First-principles data

orthorhombic PdCu5Zn6 (Cmmm, #65), (0 1 0)-oriented surface, 17.2 Å film by HISS (remark: doubtful: it includes the strain energy of another functional's geometry) -> surface energy 1.36 J m-2
monoclinic Pt4PdNi3Ge8 (Cm, #8), cobalt-for-nickel substitution (site 3 of 3), 1 in 6 by r2SCAN meta-GGA -> substitutional energy 0.18 eV
tetragonal Hf4CN (I41md, #109), (1 1 0)-oriented surface, 5.3 Å film by optB88-vdW -> electron work function 3.50 eV
Hf2Si (I4/mcm), Nb substituting for Hf, 25% Nb by AM05 -> DOS within ~0.4 eV of EF 0.457 states/eV per atom
tetragonal CoGa2 (I4/mmm, #139), (1 0 0)-oriented surface, 7.9 Å film by WC (remark: doubtful: it includes the strain energy of another functional's geometry) -> surface energy 1.55 J m-2
α-FeSO4 (Cmcm), neutral Fe-on-S antisite, 36-atom cell, from the pure elements by DFT (PBEsol) (remark: doubtful: it relaxed to a cell whose proportions differ from the given one's by over 8%) -> ΔEf -0.43 eV
orthorhombic Au2Al (Pnma, #62), (0 0 1)-oriented surface, 4.4 Å film by DFT (PBEsol) -> electron work function 4.89 eV
cubic Cs2UBr6 (Fm-3m, #225) by TPSSh -> maximum atom-resolved spin moment 2.074 Bohr magnetons
orthorhombic SrBiAs (Cmcm, #63), neutral missing bismuth atom, 30-atom cell, from the pure elements by vdW-DF3-opt1 (remark: doubtful: it includes the strain energy of another functional's geometry) -> ΔEf 0.90 eV
tetragonal ordered Ga0.2Al0.8Sb (I-4m2, #119) by HSE03 -> calculated smallest valence-to-conduction band gap at the same k-point 1.363 eV; vs expt.: Ga0.2Al0.8Sb (alloy, F-43m): band gap = 1.49 eV (300 K, cast ingot, p-type 8.6e17 to 2.8e18 cm-3, optical)
monoclinic TaNbAsP (Cc, #9), silicon-for-arsenic substitution (site 1 of 2), 1 in 8 by r2SCAN+SOC (remark: doubtful: it includes the strain energy of another functional's geometry) -> substitutional energy 1.00 eV
rhombohedral YSbO3 (R3m, #160) by r2SCAN meta-GGA -> enthalpy of formation -2.66 eV atom⁻¹
rhombohedral Ba3SiS4O (R3m, #160) by r2SCAN meta-GGA (remark: doubtful) -> hole effective mass (harmonic mean over directions) 2.452 m_e
BaLaMn2S5 (P4/mmm), neutral S-on-Mn antisite, 36-atom cell, from the pure elements by r2SCAN meta-GGA (remark: not the ground state; doubtful) -> ΔEf 3.21 eV
monoclinic ordered LaSi0.875Ge0.125 (Cm, #8) by r2SCAN meta-GGA -> DOS within ~0.4 eV of EF 0.765 states/eV per atom, ΔH_mix relative to LaGe (Cmcm) and LaSi (Cmcm) 2.282 meV/atom
cubic NbMnFeAl (F-43m, #216), (1 1 0)-oriented surface, 6.2 Å film by PBEsol+DMFT -> largest long-lived d-shell local moment in the paramagnetic state 2.716 Bohr magnetons, largest instantaneous d-shell magnetic moment 3.082 Bohr magnetons